Computed values

Within HSE06 hybrid DFT, BeCd2O3 in Imm2, No. 44 (-2.4% equibiaxial strain in (001)) is found to have a lowest optical phonon at the zone centre (negative if imaginary) of 63.22 cm⁻¹.
Lu2S2BrI in Pmm2 was studied in rVV10, where its lowest optical phonon at the zone centre (negative if imaginary) equals 43.87 cm⁻¹.
AlScCu2O2Te2 in P4mm, No. 99 was studied in r2SCAN meta-GGA, where its lowest optical phonon at the zone centre (negative if imaginary) equals -32.87 cm⁻¹.
Ba2CaPbSe4 in P2/m was studied in DFT (PBEsol), where its lowest optical phonon at the zone centre (negative if imaginary) equals 47.64 cm⁻¹, its mean electronic relative permittivity equals 7.101 and its long-wavelength refractive index (mean over directions) equals 2.665.
Within r2SCAN meta-GGA, Ca2Pb3O8 in C2/m, No. 12 (pressurized to 5 GPa) is found to have a lowest optical phonon at the zone centre (negative if imaginary) of 71.40 cm⁻¹, a mean electronic relative permittivity of 4.203 and a long-wavelength refractive index (mean over directions) of 2.050.
ZrNi5 in Cmmm, No. 65 was studied in PET-OMat-S (machine-learned potential), where its lowest optical phonon at the zone centre (negative if imaginary) equals 130.0 cm⁻¹.
SiSnO4 in P21/c was studied in r2SCAN meta-GGA, where its lowest optical phonon at the zone centre (negative if imaginary) equals 145.6 cm⁻¹, its mean lattice thermal conductivity at 300 K equals 12.64 W/(m K) and its mean lattice thermal conductivity at 300 K with a single isotope of each element equals 12.90 W/(m K).
Within HSE06 hybrid DFT, ScIrCoGa in F-43m, No. 216 is found to have a lowest optical phonon at the zone centre (negative if imaginary) of 180.9 cm⁻¹.
Within PET-MAD-S 1.6 (machine-learned potential), Ga5P2AsSb2 in I-4m2 (on the lattice of In5P2AsSb2) is found to have a lowest optical phonon at the zone centre (negative if imaginary) of 50.67 cm⁻¹.
NaAlAsH in P63mc, No. 186 was studied in DFT (PBEsol), where its lowest optical phonon at the zone centre (negative if imaginary) equals 58.40 cm⁻¹, its mean electronic relative permittivity equals 6.675, its long-wavelength refractive index (mean over directions) equals 2.584 and its birefringence (extraordinary less ordinary index) equals -0.497.
Within DFT (PBEsol), InGa3Al4As8 in R3m (on the lattice of InGa3Al4P8) is found to have a lowest optical phonon at the zone centre (negative if imaginary) of 22.30 cm⁻¹.
Within PET-MAD-S 1.6 (machine-learned potential), L12 ZrRh3 (+2.4% equibiaxial strain in (111)) is found to have a lowest optical phonon at the zone centre (negative if imaginary) of 128.8 cm⁻¹.